{"compound": "rearranged form of bare β-Si3N4(0001)", "system": "one impact of a neutral 25 eV O atom, incident along the normal, aimed at a point 0.1 Å from the highest Si atom, on a line that passes 0.10 Å from Si 0.6 Å below the top and 1.66 Å from N at the top, slab at 0 K", "method": "r2SCAN molecular dynamics", "remark": "one trajectory, not a mean", "O projectile depth at deepest penetration (from the topmost host atom, positive downward) [Å]": -0.39, "shortest distance reached between the projectile and any nitrogen atom [Å]": 1.74, "shortest distance reached between the projectile and any silicon atom [Å]": 1.07, "maximum E_recoil over all Si atoms of the slab [eV]": 17.94, "maximum E_recoil over all N atoms of the slab [eV]": 5.97}